We ran rev-vdW-DF2 on the decomposition of AlF3* to AlF2* + F* over aluminum-terminated Al3Ta(110) with preadsorbed carbon (8.6 atoms/nm²) (1.4 nm² cell) (remark: this method missed its lab check on clean surfaces' barriers; the layer has a lower arrangement that the search missed; the surface itself rearranges; counts from the reactant's rearranged layer; the top may be too high, as its layer is in a higher form than the reactant's; may include a further rebuilding of the surface; it binds differently on the clean surface) and found that its energy of the transition state less that on the clean surface, both relative to the gas is -0.77 eV.
When the reaction Ru(Me-amd)2(CO)2* → Ru(CH3NC(CH3)NCH2)(Me-amd)(CO)2* + H* on Ru(10-15) precovered with 1.8 Me-amd per nm² (1.69 nm² cell, Me-amd: N,N'-dimethylacetamidinate) is calculated with RPBE//rev-vdW-DF2 (remark: it binds differently on the clean surface), the energy of the transition state less that on the clean surface, both relative to the gas is 2.72 eV.
When the reaction CH3OH* → CH2OH* + H* on Mo(110) precovered with 4.5 N(CH3)2 per nm² (1.12 nm² cell) is calculated with rev-vdW-DF2 (remark: this method missed its lab check on clean surfaces' barriers; the layer rearranges into a higher form than its reference, and a lower one may exist; it binds differently on the clean surface), the energy of the transition state less that on the clean surface, both relative to the gas is 0.51 eV.
When the reaction TiI4* → TiI3* + I* on Si-terminated C54-TiSi2(111) precovered with 3.7 N(CH3)2 per nm² (1.36 nm² cell) is calculated with RPBE//rev-vdW-DF2 (remark: the surface itself rearranges; the layer rearranges into a higher form than its reference, and a lower one may exist; it binds differently on the clean surface; the clean surface's value is doubtful), the energy of the transition state less that on the clean surface, both relative to the gas is 3.25 eV.
When the reaction Pt(CH3)3(Cp)* → Pt(CH3)3* + (Cp)* on Si-terminated PtSi(011) (axes b < a < c) precovered with 15.8 Si per nm² (1.58 nm² cell) is calculated with r2SCAN+rVV10//rev-vdW-DF2 (remark: the same calculation in rev-vdW-DF2 missed its lab check on clean surfaces' barriers; the search may have missed a lower arrangement of the layer; the clean surface's value is doubtful; DFT didn't follow the whole path; it binds differently on the clean surface), the energy of the transition state less that on the clean surface, both relative to the gas is 0.16 eV.
When the Si3H8* → SiH3SiH2SiH2* + H* step on Co/Si-terminated CoSi(100) carrying 2.6 preadsorbed acetylacetonate (acac) ligands per nm² (1.56 nm² cell, acac: acetylacetonate) is calculated with RPBE//rev-vdW-DF2 (remark: the clean surface's cell may differ in width; the clean surface's value is doubtful; the top lies below the separated reactants or products), the energy of the transition state less that on the clean surface, both relative to the gas is 1.63 eV.
We ran rev-vdW-DF2 on the conversion of surface-bound CH3CH2I to surface-bound C2H5 and one I adatom on Ir(111) with acac preadsorbed at an areal density of 3.1 nm⁻² (1.61 nm² cell, acac: acetylacetonate) (remark: this method missed its lab check on clean surfaces' barriers; the layer has a lower arrangement that the search missed; the layer rearranges into a higher form than its reference, and a lower one may exist; the search may have missed a lower arrangement of the layer; it binds differently on the clean surface; the clean surface's cell may differ in width; further bonds break past the saddle) and found that its energy of the transition state less that on the clean surface, both relative to the gas is 1.43 eV.
We ran RPBE//rev-vdW-DF2 on SiH3N(CH3)2* → N(CH3)2* + SiH3* on silicon-terminated tetragonal WSi2(112) with 18.5 preadsorbed W/nm² (1.24 nm² cell) (remark: the barrier may be too high, as the path starts above the reactants' lowest state; the layer is metastable; it binds differently on the clean surface; further bonds break past the saddle) and found that its energy of the transition state less that on the clean surface, both relative to the gas is -2.08 eV.
When the Ta(CH3)3Cl2* → Ta(CH2)(CH3)2Cl2* + H* step on TaSi2(10-12) with Si termination and 13.8 H per nm² preadsorbed (1.53 nm² cell) is calculated with optB88-vdW//rev-vdW-DF2 (remark: the same calculation in rev-vdW-DF2 missed its lab check on clean surfaces' barriers; the surface itself rearranges; it binds differently on the clean surface), the energy of the transition state less that on the clean surface, both relative to the gas is 1.75 eV.
We ran optB88-vdW//rev-vdW-DF2 on CH3OH* → CH3* + OH* on the Rh(211) surface with 1.7 (EtCp) nm⁻² preadsorbed (1.78 nm² cell) (remark: the same calculation in rev-vdW-DF2 missed its lab check on clean surfaces' barriers; a lower path, on which other bonds change too, may exist; the clean surface's cell may differ in width) and found that its energy of the transition state less that on the clean surface, both relative to the gas is 0.19 eV.
When AlCl3* → AlCl2* + Cl* over Al-terminated Al3Ti(110) in the presence of 8.6 CH3 per nm² (1.4 nm² cell) is calculated with rev-vdW-DF2 (remark: this method missed its lab check on clean surfaces' barriers; the layer has a lower arrangement that the search missed; the barrier may be far too high, as the path may not begin at the reactant's lowest pose; the surface itself rearranges; counts from the reactant's rearranged layer; the top may be too high, as its layer is in a higher form than the reactant's; the layer is metastable; only an estimate, as no saddle converged; it binds differently on the clean surface), the energy of the transition state less that on the clean surface, both relative to the gas is 3.10 eV.
When the reaction Si2H6* → SiH3SiH2* + H* on Ni/Si-terminated NiSi(111) precovered with 1.9 (Cp) per nm² (1.54 nm² cell) is calculated with optB88-vdW//rev-vdW-DF2 (remark: the same calculation in rev-vdW-DF2 missed its lab check on clean surfaces' barriers; getting through the layer probably has a higher barrier; it binds differently on the clean surface; the clean surface's cell may differ in width; the clean surface's value is doubtful), the energy of the transition state less that on the clean surface, both relative to the gas is -0.01 eV.
We ran RPBE//rev-vdW-DF2 on the reaction Sc(Me-amd)Cp2* → Sc(CH3NC(CH3)NCH2)Cp2* + H* on Al/Sc-terminated Al3Sc(111) precovered with 2.0 Me-amd per nm² (2.03 nm² cell, Me-amd: N,N'-dimethylacetamidinate) (remark: it binds differently on the clean surface) and found that its energy of the transition state less that on the clean surface, both relative to the gas is 0.44 eV.
When the reaction Al(CH3CH(CH2)CH3)3* → Al(CH3CH(CH2)CH3)2* + CH3CH(CH2)CH3* on Al/Ni-terminated NiAl(110) precovered with 2.4 Me-amd per nm² (1.64 nm² cell, Me-amd: N,N'-dimethylacetamidinate) is calculated with r2SCAN+rVV10//rev-vdW-DF2 (remark: the same calculation in rev-vdW-DF2 missed its lab check on clean surfaces' barriers; the layer rearranges into a higher form than its reference, and a lower one may exist; it binds differently on the clean surface), the energy of the transition state less that on the clean surface, both relative to the gas is 0.88 eV.